DFT results

When Ba3SrCu2Se4 in P6322 is calculated with r²SCAN, the computed band gap E_g is 2.30 eV. We ran HSE06 on Ba6Ca3SiSb2N2 in P-3m1, #164 and found that its computed band gap E_g is 0.00 eV. When HfMoO5 in Pnma is calculated with HSE06+D3, the computed band gap E_g is 4.07 eV. When InRuO3 in P-1 is calculated with r²SCAN, the computed band gap E_g is 0.00 eV. When LiMnO2 in I41/a is calculated with r2SCANh, the computed band gap E_g is 2.35 eV. When K4Mg2TiIrO6F6 in I4/mmm, #139 is calculated with HSE06, the computed band gap E_g is 1.85 eV. When BaBe2P2 in I4/mmm, #139 is calculated with HSE06, the computed band gap E_g is 0.83 eV. When Cu2Mo2S5 in P-3 is calculated with r2SCAN+rVV10, the computed band gap E_g is 0.79 eV. When CoMn2S3 in P-4m2 is calculated with r2SCAN+rVV10, the computed band gap E_g is 0.67 eV. When Li16CuTi5Nb2Si8O39(O2) in P1 is calculated with r²SCAN, the computed band gap E_g is 0.92 eV. We ran r²SCAN on FePd2Se2 in Ibam, #72 and found that its computed band gap E_g is 0.00 eV. When dolomite (calcium magnesium carbonate) is calculated with r²SCAN, the computed band gap E_g is 5.87 eV. When Hf2Mo2N in R-3m, #166 is calculated with r²SCAN, the computed band gap E_g is 0.00 eV. When NaAgCuAuS2 in C2/m, #12 is calculated with r²SCAN, the computed band gap E_g is 1.31 eV. When Mg12Bi7Sb in R-3, #148 is calculated with r²SCAN, the computed band gap E_g is 0.77 eV. When La3CuO5 in Fmm2, #42 (spin polarisation off) is calculated with r²SCAN, the computed band gap E_g is 2.32 eV. When Zr(HPO4)F2 in P2, #3 is calculated with HSE06, the computed band gap E_g is 6.24 eV. We ran HSE06 on ZnMo2O7 in C2, #5 and found that its computed band gap E_g is 3.46 eV. When YMo2Mn in P21/m, #11 is calculated with r²SCAN, the computed band gap E_g is 0.00 eV. We ran HSE06 on Ba4BiFe5O13 in P63mc, #186 and found that its computed band gap E_g is 2.73 eV. We ran GW (G₀W₀@r2SCAN) on Cu2RhIrRe2S8 in I-42m (start: r²SCAN) and found that its computed band gap E_g is 0.85 eV. We ran r²SCAN on SrCdAlF7 in Pnma, #62 and found that its computed band gap E_g is 5.73 eV. We ran HSE06 on antifluorite beryllium carbide and found that its computed band gap E_g is 1.91 eV. When ScNi2Si3 in I4/mmm is calculated with r²SCAN, the computed band gap E_g is 0.00 eV.